DFT results

compound & symmetry & method & mass per unit volume [g cm⁻³] & E$_{hull}$ (compound itself excluded from the hull) [meV per atom] & atomisation energy per atom [eV per atom] \\
\hline
triclinic In$_{5}$GeSb$_{3}$Te & P1 & r²SCAN+rVV10 & 5.62 & 7 & 3.02 \\